Calculated properties

* La₄BiTe₂S [P2/m]: r²SCAN+rVV10 44 component of the elastic stiffness tensor in Voigt notation 52.8 GPa, 55 component of the elastic stiffness tensor in Voigt notation 51.3 GPa, 66 component of the elastic stiffness tensor in Voigt notation 35.4 GPa, 15 component of the elastic stiffness tensor in Voigt notation -22.8 GPa, 25 component of the elastic stiffness tensor in Voigt notation 23.8 GPa, 35 component of the elastic stiffness tensor in Voigt notation -0.4 GPa
* Hf₂Co₂In [P4/mbm]: r2SCAN closest Co–Co contact distance 2.42 angstrom, Hf–Co nearest-neighbor distance 2.68 angstrom, Co–In nearest-neighbor distance 2.86 angstrom